When the gas-phase protolysis RuCp2 + HBr → RuCpBr + CpH is calculated with ωB97X-D3(BJ), the Δ‡S at 298 K and 1 bar (singlet PES, referenced to separated reactants) is -125.4 J/(mol K) and the ZPE contribution to ΔH‡ relative to the separated reactants on the singlet surface is 9.1 kJ mol⁻¹.

When an O atom (in O3; bonded to 2 O) of reacted O3 (turned into ClO3 (with Cl from the slab, on Si)) on α-cristobalite SiO2(101) surface with 4.9 Cl atoms per nm² (adsorption density 0.61 nm⁻²) is calculated with r2SCAN on r2SCAN+rVV10 geometries (remark: other products may be lower; less sure, as electrons probably drifted into a level that the hole pulls down), the final-state Bader charge of O, including the core-hole charge is 0.05 e and the Bader electron gain ΔN of the adsorbate in response to core ionization (overestimates the transferred charge) is 0.54.

When a Ga atom (bonded to 5 O; 3.79 Å from the defect) at interstitial H (charge -1; as H on metal; nearest metals Ga at 1.6 Å, Ga at 2.8 Å, Ga at 2.9 Å, Ga at 3.0 Å and Ga at 3.2 Å) in amorphous Ga2O3 is calculated with LAK on r2SCAN geometries (remark: such values missed their lab check; a learned potential made the glass; usually not the lowest form at this charge), the nuclear quadrupole coupling constant C_Q of ⁷¹Ga is -13.4 MHz.

We ran HSE06 on a chlorine–titanium defect pair (Cl_C–Ti_Si) in 4H-SiC (No. 186) (4H polytype, charge +1, spin 1, on the quasi-cubic site of C and the quasi-cubic site of Si, about Cs symmetry, nucleus: Ti with 4 C at 1.96 to 2.38 Å, 1 Cl at 2.41 Å and 1 Si at 2.63 Å, part of the defect and with the most spin) (remark: the ground state is unsure) and found that its Voronoi spin population of the atom is 0.766 electrons, its l = 0 projected spin population in the atom's PAW sphere is 0.006 electrons, its p-orbital spin population in the atom's PAW sphere is 0.004 electrons and its d-orbital spin population in the atom's PAW sphere is 0.706 electrons.

When diffusion of the pair of substitutional S and a vacancy on Si sites along the (113) twin boundary in C54 TiSi2 (with a the shortest axis and c the longest) is calculated with PBEsol (remark: not checked against measurements), the defect segregation energy with respect to bulk TiSi2 (negative = bound) is -1.83 eV.

When solution-phase (water) cleavage of Si-H in cluster SiH2(GeH3)-H representing SiGe, by HF accompanied by H3O⁺ (microsolvated by 3 additional H2O, c(preassociated etchant) = 1 mol/L, direct path without an adduct) is calculated with ωB97M-V/C-PCM//B3LYP-D4 (remark: this method missed its lab check), the Gibbs free energy barrier at 25 °C (largest rise from the reactants or any preceding minimum) is 111.2 kJ mol⁻¹ and the log10 of the Eyring rate constant per bond (s⁻¹) at 25 °C and 1 M preassociated etchant is -6.7.

When the reaction AlF3* → AlF2* + F* on Al-terminated D023-ZrAl3(110) is calculated with optB88-vdW//rev-vdW-DF2 (remark: this method puts whole depositions too far uphill), the reaction energy with each species adsorbed separately is 0.33 eV.

We ran rev-vdW-DF2 on Mo(CO)6* → Mo(CO)5* + CO* on silicon-terminated tetragonal MoSi2(112) with 4.8 preadsorbed H/nm² (supercell area of 1.65 nm²) and found that its Mo–C distance in the transition state, breaking bond is 2.86 Å, its magnitude of the TS imaginary frequency with the slab atoms held fixed is 48 cm^-1, its q_ads(TS), net Bader charge is -1.09 e and its ΔZPE‡ (forward) is -0.04 eV.

We ran DD-PBE0 on HSE06 geometries on a silicon–vacancy defect pair (Si_Ge–V_Ge) in rutile GeO2 (No. 136) (charge -2, spin 1, about C1 symmetry, nucleus: Ge with 6 O at 1.85 to 1.91 Å, 1.91 Å from the atom with the most spin) and found that its germanium-73 quadrupole coupling constant (QCC) is 14.0 MHz and its Voronoi spin population of the atom is -0.008 electrons.

When the band of the skeletal bend at CH bonded to two C and Pt (mixed with the skeletal bend at C bonded to three C and Pt; one mode per cell) at the reacting site after the step Pt(MeCp)Me3 → C9H15Pt* + H* (Pt(MeCp)Me3 dissociates at a C-H bond of the ring's methyl) on Ir(111), with a quarter layer of O in fcc hollows (2×2) (1.0 nm² cell) is calculated with rev-vdW-DF2 (remark: such values missed their lab check in r2SCAN+rVV10; the product may have lower forms), the harmonic wavenumber is 510 cm^-1.

We ran PBEsol on rescaled r2SCAN geometries on the H-O pair (interstitial H and interstitial O) in Co (Fm-3m) (108-site supercell, 2.52 Å apart, sharing 2 host neighbours, H beside 6 Co, O beside 6 Co) (remark: not checked against measurements) and found that its binding energy (positive for attraction) is -0.018 eV.

When CH3 adsorbed on Ru/Si-terminated CsCl-type RuSi(110) precovered with 14.4 Si per nm² (supercell area of 0.97 nm²) is calculated with rev-vdW-DF2 (remark: this method missed its lab check on clean surfaces; the surface itself rearranges; the layer rearranges into a higher form than its reference, and a lower one may exist), the adsorption energy (negative values indicate binding) is -2.53 eV and the adsorption energy relative to that on the clean surface (positive = destabilized) is -0.69 eV.